optB88-vdW//rev-vdW-DF2 run on H2 adsorbed on Al-terminated θ-CuAl2(001) precovered with 2.7 (Cp) per nm², 1.83 nm² of surface per periodic cell (remark: the same calculation in rev-vdW-DF2 missed its lab check on clean surfaces) finished: energy of adsorption (negative = exothermic) = -0.11 eV